Computed values

[r2SCAN] HP-LaPtSn: volumetric mass density = 10.48 g/cc, decomposition energy (negative if stable) = -69 meV per atom, cohesive energy = 5.45 eV/atom, electronic density of states at the Fermi level N(E_F) = 0.27 per eV per atom
[r2SCAN+U] spinel nickel germanate, neutral vacant oxygen site (VO), oxygen chemical potential at its upper limit: energy of formation = 4.36 eV
[r2SCAN] ScMn6Sn6 (P6/mmm): rigidity modulus = 50 GPa, Young's modulus (Y) = 119 GPa
[r2SCAN] tetragonal La6Sn3N2 (No. 139): E_f = -1.16 eV/atom
[HSE06] tetragonal MgGa2SiN4 (No. 121): theoretical bandgap energy = 4.24 eV
[r2SCAN] orthorhombic La3Mg5 (No. 65): net magnetic moment μ = 0.00 μB per atom
[r2SCAN] Sr2MnSbO6 (I4/m): volumetric mass density = 5.97 g/cc, decomposition energy (negative if stable) = -7 meV per atom, cohesive energy = 5.13 eV/atom
[r2SCAN] CoSbSe (P2/m), (102) surface: specific surface energy = 0.76 J/m^2
[r2SCAN] Cd2Ru3O8 (C2/m): volumetric mass density = 6.83 g/cc, decomposition energy (negative if stable) = 65 meV per atom, cohesive energy = 4.51 eV/atom
[HSE06] tetragonal Ca14HgZnO16 (No. 123): E_f = -2.71 eV/atom
[r2SCAN+rVV10] Mg2Al2Te2S3 (P-3m1), (0001) surface: ionization potential = 5.57 eV
[r2SCAN] double perovskite Sr2LuIrO6: E_f = -2.62 eV/atom
[r2SCAN+rVV10] triclinic Pb2S5 (No. 1): bulk modulus = 34 GPa
[r2SCAN] trigonal Mg2Rh3Bi (No. 164): surface energy of the most stable facet and termination = 0.86 J/m^2, work function ϕ of the energetically favoured termination of the easiest-to-form crystal face = 4.18 eV
[r2SCAN+rVV10] triclinic Ba2GaHP4O14 (No. 2): net magnetic moment μ = 0.00 μB per atom
[r2SCAN] monoclinic Mn4Al3 (No. 12): E_f = -0.17 eV/atom
[r2SCAN] triclinic MgHg7Zn8S16 (No. 1), (2-15) slab: specific surface energy = 0.34 J/m^2
[r2SCAN] cubic Ta3Al (No. 223), (221) slab: electron work function = 3.99 eV
[r2SCAN+D4] rhombohedral As3Se4 (No. 166), (10-17) slab: specific surface energy = 0.18 J/m^2
[r2SCAN] hexagonal Rh2SnBi (No. 187): volumetric mass density = 11.07 g/cc, decomposition energy (negative if stable) = 17 meV per atom, cohesive energy = 4.44 eV/atom, electronic density of states at the Fermi level N(E_F) = 0.45 per eV per atom
[the study of a defect in HSE06 (with r2SCAN+rVV10's lattice and size correction)] Bi4Te3S3 (R3m), Sn on Bi's site: E_C − E_D (HSE06) = 0.08 eV, acceptor transition level of the defect above the valence band maximum (HSE06) = 0.68 eV, HSE06 depth of the defect's deepest level from the nearer band edge = 0.08 eV
[r2SCAN] TiSi2-type titanium digermanide: equilibrium crystal shape (ECS) elongation = 1.19, equilibrium morphology flatness = 1.049, area fraction of the dominant facet family in the Wulff shape = 52 %, mean specific surface energy of the Wulff polyhedron = 1.34 J/m^2, formation energy at a particle size of 5 nm = -0.226 eV/atom, sphericity of the Wulff shape = 0.95
[r2SCANh] monoclinic Pb7Sn8NbTe16 (No. 8): E_f = -0.35 eV/atom
[r2SCAN] orthorhombic ruthenium arsenide (No. 62): equilibrium crystal shape (ECS) elongation = 1.07, equilibrium morphology flatness = 1.08, area fraction of the dominant facet family in the Wulff shape = 23 %, mean specific surface energy of the Wulff polyhedron = 1.197 J/m^2, formation energy at a particle size of 5 nm = -0.161 eV/atom, sphericity of the Wulff shape = 0.94
[r2SCAN] LaPtIn (P-62m), (11-21) surface: specific surface energy = 0.98 J/m^2
[r2SCAN] Zn2Ti3O8 (P63mc), (10-13) surface: specific surface energy = 1.00 J/m^2
[r2SCAN+rVV10] monoclinic Li2Sn2S3 (No. 15), (31-2) slab: specific surface energy = 0.36 J/m^2
[HSE06] orthorhombic AgHg2AlS4 (No. 31): V/N = 23.6 Å³/atom
[the study of doping limits (r2SCAN, against HSE06's band edges)] tetragonal ordered Mg0.5Hg0.5Se (No. 122): E_pin(p-type) − E_VBM = 0.33 eV, depth of the n-type pinning level below the bottom of the conduction band = -0.31 eV
[r2SCAN] Zr7N8 (P-1): surface energy of the most stable facet and termination = 1.42 J/m^2, work function ϕ of the energetically favoured termination of the easiest-to-form crystal face = 2.30 eV
[r2SCAN+rVV10] Zr3WN6 (Ia-3): volumetric mass density = 7.25 g/cc, decomposition energy (negative if stable) = 28 meV per atom, cohesive energy = 6.96 eV/atom
[r2SCAN] marcasite-type ruthenium dinitride: V/N = 9.0 Å³/atom